DFT results

Ta3V2C5 (space group Immm) was studied in DFT (PBE), where its density of states within about 0.2 eV of the Fermi level equals 0.439 states/eV per atom.
Nb5Se2S2(001) surface (space group C2/m) (6.9 Å thin film) was studied in WC, where its density of states within about 0.2 eV of the Fermi level equals 0.676 states/eV per atom.
Within DFT (PBE), Ta2NbSi6(001) surface (space group C222) (6.6 Å thin film) is found to have a density of states within about 0.2 eV of the Fermi level of 0.868 states/eV per atom.
Within DFT (PBEsol), Al3Ni2 (space group R-3m) is found to have a density of states within about 0.2 eV of the Fermi level of 0.389 states/eV per atom.
Li2VMoO4 (space group C2/m) was studied in DFT (PBEsol), where its density of states within about 0.2 eV of the Fermi level equals 0.382 states/eV per atom.
The (11-20) surface of TiMoN2 (space group P63/mmc) (7.2 Å film) was studied in r2SCAN meta-GGA, where its density of states within about 0.2 eV of the Fermi level equals 0.530 states/eV per atom.
Within r2SCAN meta-GGA, hcp Ag (space group P63/mmc) is found to have a density of states within about 0.2 eV of the Fermi level of 0.271 states/eV per atom and a mean Fermi velocity of 13.85 10⁵ m/s.
PtZnSn2(11-20) surface (space group P-3m1) (6.6 Å thin film) was studied in DFT (PBE) (remark: doubtful), where its density of states within about 0.2 eV of the Fermi level equals 0.609 states/eV per atom.